First-principles data

Pd5CrTe (space group P4/mmm), under 8 GPa pressure; r2SCAN; a-axis length: 3.908 Å; lattice parameter c: 7.379 Å; crystal density: 10.49 g/cm³; average distance from each atom to its closest neighbor: 2.666 Å; minimum first-shell coordination distance d_min of Te: 2.636 Å; first-shell Te bond distance (max.): 2.636 Å
SnAlAuSe4 (space group I-4); PBEsol; volume per atom: 25.8 Å³ per atom
PtSnVS6 (space group Cm); rev-vdW-DF2; volume per atom: 19.7 Å³ per atom
CoRuMo (space group P63/mmc), lattice parameters set to TaRuCo values; LAK; calculated bandgap: 0.00 eV
Na3BrI2 (space group Cc); r2SCAN (remark: doubtful: it includes the strain energy of another functional's geometry); total energy with respect to the Imm2-ordered phase: -0.599 meV atom⁻¹
rock-salt NbC (space group Fm-3m), +3.38% shear strain between [110] and [001]; r2SCAN; average distance from each atom to its closest neighbor: 2.241 Å; minimum first-shell coordination distance d_min of C: 2.241 Å; first-shell C bond distance (max.): 2.241 Å
AuSi4P2 (space group C2/m); SevenNet-0 (machine-learned potential); Voigt–Reuss–Hill shear modulus: 28.95 GPa; VRH Young's modulus: 80.24 GPa; Poisson's ratio (Voigt–Reuss–Hill average): 0.386; longitudinal acoustic velocity (polycrystalline average): 5.507 km/s; shear sound speed (polycrystalline): 2.375 km/s; θ_D^el: 309.7 K
LiSb3O4Br2 (space group Amm2); SevenNet-l3i5+D3(BJ) (machine-learned potential); bulk elastic modulus: 55 GPa
BiZnIn (space group Cm); HSE06; electronic density of states near the Fermi level (within about 0.2 eV): 0.367 states/eV per atom
SnBa5S6 (space group C2/m), under biaxial strain of -1.5% in the (100) plane; HSE06; volume per atom: 31.0 Å³ per atom
LaBaNaBr6 (space group P3), under biaxial strain of -0.5% in the (0001) plane; M08-HX; calculated smallest valence-to-conduction band gap at the same k-point: 7.256 eV
AlPt4Nb2Ti (space group R-3m); WC (remark: doubtful: it includes the strain energy of another functional's geometry); ΔH_f: -0.66 eV per atom
TaNbO4 (space group R3m); r2SCAN+D3(BJ); volume per atom: 12.3 Å³ per atom
ZnPb2Sn3Te5Se (space group Cm); PBEsol; hole effective mass m_h* harmonically averaged over directions: 0.191 m_e
CuMnAl4 (space group P4/mmm); PBEsol+DMFT; maximum long-time d-shell magnetic moment in the paramagnetic phase: 0.289 μ_B; maximum equal-time d-shell moment: 1.831 μ_B; quasiparticle mass enhancement factor m*/m_b: 1.246
BiCuRb2Cs3Sb (space group R3m), under 2 GPa pressure; PBE0; calculated smallest valence-to-conduction band gap at the same k-point: 2.685 eV
MgB2Te4 (space group I4/m); SevenNet-l3i5 (machine-learned potential) (remark: without LO-TO splitting); ω_max(Γ): 621 cm-1
SmKTe2 (space group R-3m); MACE-MPA-0 (machine-learned potential); volume per atom: 37.6 Å³ per atom
C10H14MgN4O8 (space group P-1), under biaxial strain of +0.75% in the (001) plane; SevenNet-l3i5+D3(BJ) (machine-learned potential); strain energy per atom: 0.085 meV atom⁻¹; mean biaxial stress (tension positive): 0.202 GPa
Au5Co2Si (space group Pbam); PET-OMat-S (machine-learned potential); bulk elastic modulus: 132 GPa
V2MoN (space group P4/nmm); r2SCAN+SOC; electronic density of states near the Fermi level (within about 0.2 eV): 0.613 states/eV per atom
YbFe2Ge2 (space group I4/mmm), spins alternating (110) planes; HSE06; volume per atom: 18.1 Å³ per atom
In5N2PAs2 (space group R3m); MS0; electronic density of states near the Fermi level (within about 0.2 eV): 0.079 states/eV per atom
6H-carborundum (space group P63mc), under +1.8% shear between [11-20] and [1-100]; HSE06; average distance from each atom to its closest neighbor: 1.875 Å; minimum first-shell coordination distance d_min of Si: 1.874 Å; first-shell Si bond distance (max.): 1.889 Å
PbGe3Si14C2 (space group Pm), under biaxial strain of +1% in the (100) plane; N12; strain energy per atom: 2.424 meV atom⁻¹; mean biaxial stress (tension positive): 2.151 GPa
AgMg2F5 (space group Cmcm), under biaxial strain of +1% in the (001) plane; HSE06; first-shell Ag bond distance (max.): 2.449 Å; strain along the (001) plane normal: -0.822 %
TiNbW2Al12 (space group Pmmm), +1.5% uniaxial strain along [100]; PBEsol; electronic density of states near the Fermi level (within about 0.4 eV): 0.350 states/eV per atom; strain energy per atom: 1.639 meV atom⁻¹; tension-positive uniaxial stress: 2.273 GPa
FePt6Pd (space group Pmm2); HSE06; net magnetic moment μ: 0.80 μB/atom
Ir2GaB2 (space group I4/mmm); MN12-SX; calculated bandgap: 0.00 eV
Ga2TeSe (space group P-3m1), at 2 GPa; HSE06+D3; (V − V_0)/V_0: -7.140 %
Zr8C4N (space group P-4m2); r2SCAN; ΔH_f: -0.98 eV per atom
ScTlSe2O8 (space group P-3m1); rSCAN; calculated bandgap: 4.53 eV